We ran r2SCAN meta-GGA on Ca4Ga5As (Pmc21) (no spin) and found that its average volume per atom is 22.6 Å^3/atom.